{"compound": "KReCl4F2", "space_group": "I4/mmm", "method": "TM", "magnetic moment [Bohr magnetons per atom]": 0.25}